Simulation summary

Task: estimate the DFT (r2SCAN) result for Ag₁₄ZnSb in Amm2.
Answer: resistivity times mean free path along worst axis 21.6 ×10⁻¹⁶ Ω m²